Calculated properties

The reaction O-WCl4* + SiH4 → O-WHCl3* + SiH3Cl (ligand swap with a co-reactant; following O-H* + WCl5 → O-WCl4* + HCl; the grafted W is bonded to one O and one OH of the surface) on α-cristobalite SiO2(101) terminated by 4.9 non-geminal single silanol groups per nm² (1.63 nm² surface cell) was studied in transition-state theory on r²SCAN+rVV10 (remark: not checked against measurements), where its log10 of the number of barrier crossings per second per free site from the gas at 1 Torr, 100 °C equals -4.9, its log10 of the number of barrier crossings per second per free site from the gas at 1 Torr, 200 °C equals -3.2, its log10 of the number of barrier crossings per second per free site from the gas at 1 Torr, 300 °C equals -2.0, its log10 of the number of barrier crossings per second per free site from the gas at 1 Torr, 400 °C equals -1.1, its log10 of the rate constant in s⁻¹ from the adsorbed state at 100 °C equals 0.7 and its log10 of the rate constant in s⁻¹ from the adsorbed state at 200 °C equals 3.2.
Within transition-state theory on HSE06-D3(BJ)//r²SCAN+rVV10, the etch step (*Si)3SiH + MeOH(g) → (*Si)3Si(OCH3) + H2(g) (MeOH replacing H) on Si(111) covered by 1 ML H (one per top Si atom) (1.15 nm² surface cell) (remark: r2SCAN+rVV10 missed its lab check on barriers) is found to have a common logarithm of the reaction frequency per free site in s⁻¹ at 25 °C, gas supplied at 1 Torr of -20.1, a common logarithm of the reaction frequency per free site in s⁻¹ at 250 °C, gas supplied at 1 Torr of -10.8, a common logarithm of the reaction frequency per free site in s⁻¹ at 600 °C, gas supplied at 1 Torr of -5.7, a log10 of the rate constant (s⁻¹) from the adsorbed state at 25 °C of -12.5 and a log10 of the rate constant (s⁻¹) from the adsorbed state at 250 °C of -2.3.
The reaction GeH4(g) + Cl* → GeH3* + HCl(g) (exchange with a surface group; the two bonds swap partners) at a surface Ge atom next to Ge on Si(001)-(2×1):Cl (2.36 nm² surface cell) was studied in transition-state theory on HSE06-D3(BJ)//r²SCAN+rVV10 (remark: not checked against measurements), where its log10 of the number of barrier crossings per second per free site from the gas at 1 Torr, 400 °C equals -6.9, its log10 of the number of barrier crossings per second per free site from the gas at 1 Torr, 600 °C equals -4.6, its log10 of the number of barrier crossings per second per free site from the gas at 1 Torr, 800 °C equals -3.1 and its log10 of the number of barrier crossings per second per free site from the gas at 1 Torr, 1000 °C equals -2.0.